Simulation summary

[PET-MAD-S 1.6 (machine-learned potential)] NbPdGa (I4mm): c44 = 93.59 GPa, Poisson's ratio νH in the Hill approximation = 0.328, longitudinal wave speed cL in a polycrystal = 5.178 km s⁻¹, vt (polycrystal) = 2.620 km s⁻¹, elastic Debye temperature θD = 350.7 K
[HSEsol] Zr2TaFe, (110) thin film, about 9 Å thick: calculated band gap Eg = 0.0 eV
[HSE06] SrNiSi2 (R-3m), In_{Si} defect, 1 in 16: DOS within ~0.4 eV of EF = 0.271 states/eV per atom
[optB86b-vdW] B5P2AsSb2 (Imm2): electron effective mass m* = 0.39 m_0
[r²SCAN+D3(BJ)-ATM] InGeS3 (C2/m), two-dimensional structure, 2 layers: EA = 4.8 eV
[SevenNet-l3i5 (machine-learned potential)] Ba3Sr3ZrO8 (C2/m): vt (polycrystal) = 2.941 km s⁻¹, elastic Debye temperature θD = 359.7 K
[PBEsol] B8 BaO(11-20) slab, 3.7 Å film: ionization potential = 2.1 eV [experiment: BaO (Fm-3m): ionisation energy 5 eV (photoemission threshold)]
[PBEsol+DMFT] Ir2Co2NiAl5(110) slab (P2/m), 5.3 Å film: largest lasting magnetic moment of any d shell in the paramagnetic regime = 0.537 μB, maximum short-time (τ = 0) d-shell moment = 1.436 μB, mass enhancement factor = 1.495
[PET-MAD-S 1.6 (machine-learned potential)] Ga4NPAs2 (Amm2), Sb_{As} defect, 1 in 8: ΔE_sub = 1.0 eV
[PET-MAD-S 1.6 (machine-learned potential)] TiV2Mo(110) slab (Fm-3m), 8.6 Å film: surface formation energy = 2.6 J/m^2
[PBEsol] ScPdGa (Pnma): DOS within ~0.4 eV of EF = 0.533 states/eV per atom
[HSE06] CsKPdH4(100) slab (I-4m2), 12.1 Å film: ionization potential = 5.2 eV
[SevenNet-0 (machine-learned potential)] Ni2AuIn2 (P3m1), V_{Ni}^0 defect (next to 4 Au, 4 In and 3 Ni), 30-atom cell, from the pure elements: formation energy E_f = 0.3 eV
[r2SCAN] TiVW4N6 (Pm), v_{W}^0 defect (site 2 of 4), 24-atom cell, from the pure elements: formation energy E_f = -1.6 eV
[HSE06] IrSF, Ni substituting for Ir in a sheet, 1 in 12 (remark: doubtful: it includes the strain energy of another functional's geometry): ΔE_sub = -0.5 eV
[r2SCAN] MgSc3N (P1): DOS within ~0.4 eV of EF = 0.873 states/eV per atom